formula	symmetry	theory	result	measured
LaFe2Si2	I4/mmm	DFT (PBE)	density 6.24 g/cm³; energy above competing phases -58 meV/atom; cohesive energy 5.24 eV/atom; states at Fermi level 0.61 per eV per atom	-
Cr7Se8	C2/m, monoclinic	DFT (PBE)	density 5.86 g/cm³; energy above competing phases 62 meV/atom; cohesive energy 3.73 eV/atom; states at Fermi level 0.51 per eV per atom	density 5.91 g/cm³ (monoclinic, X-ray density, X-ray diffraction)
AgAl4BS8	F-43m, cubic	DFT (r2SCAN)	density 3.28 g/cm³; energy above competing phases 202 meV/atom; cohesive energy 4.17 eV/atom	-
Ba2Ag2W3O12	P1, triclinic	DFT (r2SCAN)	density 6.00 g/cm³; cohesive energy 5.82 eV/atom	-
K2W3Mo3Se6	Pm, monoclinic	r²SCAN+rVV10	density 7.27 g/cm³; energy above competing phases -1 meV/atom; cohesive energy 5.09 eV/atom; states at Fermi level 0.00 per eV per atom	-
Ti2ClF5	C2/m	r²SCAN+rVV10	density 3.01 g/cm³; energy above competing phases 64 meV/atom; cohesive energy 5.28 eV/atom	-
Li5BiS4	P2/c, monoclinic	r²SCAN+rVV10	density 3.46 g/cm³; energy above competing phases 24 meV/atom; cohesive energy 3.53 eV/atom	-
NbFeAs	Pnma, orthorhombic	DFT (r2SCAN)	density 8.44 g/cm³; energy above competing phases 135 meV/atom; cohesive energy 5.05 eV/atom; states at Fermi level 0.55 per eV per atom	-